{"compound": "Ga2Al2N3P", "space_group": "R3m", "system": "Hg substituting for Al (3-fold site), 1 in 8", "method": "BEEF-vdW", "remark": "doubtful: it includes the strain energy of another functional's geometry", "ΔE_sub [eV]": 3.3}